With DFT-HSE06, we obtain for a (001) slab of InPd2Sb (P2_1/c) (thickness t = 15.4 Å) a density of states within about 0.2 eV of the Fermi level of 0.282 states/eV per atom.
Calculations on a (110) film of Ti2NbCo (about 8 Å thick (on the ordered crystal's own axes), with Fe for the outermost Co) with DFT-PBEsol yield a density of states within about 0.2 eV of the Fermi level of 0.967 states/eV per atom.
With DFT (LDA), we obtain for a (10-10) film of Ni2InGa2 (about 11 Å thick (on the ordered crystal's own axes), with Zn for the outermost Ga) a density of states within about 0.2 eV of the Fermi level of 0.485 states/eV per atom.
With WC, we obtain for a (100) slab of RhCuSrSb2 (P4/nmm) (thickness t = 4.5 Å) a density of states within about 0.2 eV of the Fermi level of 0.452 states/eV per atom.
With DFT-PBEsol, we obtain for a (100) slab of Ni4Pd3Pt (I4/mmm) (thickness t = 9.4 Å) a density of states within about 0.2 eV of the Fermi level of 1.636 states/eV per atom, a spin polarisation near the Fermi level of -65.13 % and a largest spin moment on one atom of 0.859 μB.
Calculations on a (100) slab of Ga2IrTi5 (I4/mmm) (thickness t = 4.5 Å) with DFT-r2SCAN yield a density of states within about 0.2 eV of the Fermi level of 1.177 states/eV per atom.
With DFT-r2SCAN, we obtain for the (110) surface of RhPt (I41/amd) (5.4 Å film) a density of states within about 0.2 eV of the Fermi level of 1.952 states/eV per atom.
Calculations on a (10-11) slab of AgPt2Mg6 (P-3m1) (thickness t = 3.6 Å) with DFT-r2SCAN (remark: doubtful) yield a density of states within about 0.2 eV of the Fermi level of 0.291 states/eV per atom.
Calculations on the (001) surface of TiPSe (Immm) (12.0 Å film) with r2SCAN+SOC yield a density of states within about 0.2 eV of the Fermi level of 0.401 states/eV per atom.
With HSEsol+SOC, we obtain for a (010) slab of SnCuNb (Pnma) (thickness t = 3.9 Å) a density of states within about 0.2 eV of the Fermi level of 0.442 states/eV per atom.
Calculations on Al2TaTi3C2 (P3m1) with optB88-vdW yield a density of states within about 0.2 eV of the Fermi level of 0.364 states/eV per atom.
Calculations on a (100) slab of Al2AuTi3 (Cmmm) (thickness t = 7.8 Å) with r2SCAN+D3(BJ)+SOC yield a density of states within about 0.2 eV of the Fermi level of 1.033 states/eV per atom.
With optB88-vdW, we obtain for a (100) slab of PdHf2Ge2 (P4/mbm) (thickness t = 9.8 Å) a density of states within about 0.2 eV of the Fermi level of 0.613 states/eV per atom.
With r2SCAN-L, we obtain for Ir4Sc5Mg (P4/mmm) a density of states within about 0.2 eV of the Fermi level of 0.332 states/eV per atom.
With vdW-DF3-opt1, we obtain for Nb2CuCS2 (P3m1) a density of states within about 0.2 eV of the Fermi level of 0.279 states/eV per atom.
With DFT-HSE06, we obtain for the (110) surface of Sc6N5 (C2/m) (4.5 Å film) a density of states within about 0.2 eV of the Fermi level of 0.463 states/eV per atom.
With r2SCAN+D3(BJ)-ATM, we obtain for the (101) surface of ZrV2Ga4 (I4/mmm) (12.0 Å film) a density of states within about 0.2 eV of the Fermi level of 0.586 states/eV per atom.
With BLYP, we obtain for Y4LaAs5 (C2/m) a density of states within about 0.2 eV of the Fermi level of 0.095 states/eV per atom.
Calculations on a (110) slab of ordered Ba0.5Sr0.25Ca0.25 (P4mm) (thickness t = 13.5 Å) with r2SCAN+D3(BJ)-ATM+SOC yield a density of states within about 0.2 eV of the Fermi level of 1.424 states/eV per atom.
Calculations on a (110) slab of CsCl-type ZnSc (thickness t = 9.3 Å) with DFT-PBEsol yield a density of states within about 0.2 eV of the Fermi level of 1.309 states/eV per atom.
Calculations on a (100) slab of AlIr2ZrCa (I-4m2) (thickness t = 4.2 Å) with DFT-PBEsol (remark: doubtful) yield a density of states within about 0.2 eV of the Fermi level of 0.718 states/eV per atom.
Calculations on Al2Ti6C (Fm-3m) with DFT-r2SCAN yield a density of states within about 0.2 eV of the Fermi level of 1.006 states/eV per atom, a spin polarisation near the Fermi level of -55.07 % and a largest spin moment on one atom of 0.267 μB.
Calculations on Au2Ca4Ge (R-3m) with v2-sregTM yield a density of states within about 0.2 eV of the Fermi level of 0.316 states/eV per atom.
With SOGGA, we obtain for a (110) film of TiMo2 (about 11 Å thick, with Al for the outermost Ti) a density of states within about 0.2 eV of the Fermi level of 0.910 states/eV per atom.